DFT results

## Si(100)-(2×1), with one H on each dimer atom versus methylated amorphous SiO2 (a model of SiOCH), with 2.8 Si-CH3 and 1.4 OH per nm², initial uptake of SiH2I2 after the inhibitor (dimethylamino)trimethylsilane (100 Pa; a full layer wherever it stays), gas-phase precursor at a pressure of 10 Pa
transition-state theory on optB88-vdW//r2SCAN+rVV10 (no better than guessing on published processes) results
remark: r2SCAN+rVV10 missed its lab check on sticking probabilities; first steps on ideal surfaces, not a film's selectivity; one patch of a glass that a learned potential made; the limits are for a further step that takes 1 s or no time; the slab may have a lower form; this approach missed its lab check on selectivity; uptake on H-terminated Si is rough; uptake on SiOCH may be too low
lower limit of log10 of the uptake rate on H-terminated Si over that on SiOCH (250 °C): -2.4
lower limit of log10 of the uptake rate on H-terminated Si over that on SiOCH (400 °C): -1.6
lower limit of log10 of the uptake rate on H-terminated Si over that on SiOCH (550 °C): -1.1
upper limit of log10 of the uptake rate on H-terminated Si over that on SiOCH (250 °C): -0.4
upper limit of log10 of the uptake rate on H-terminated Si over that on SiOCH (400 °C): 0.0
upper limit of log10 of the uptake rate on H-terminated Si over that on SiOCH (550 °C): 0.2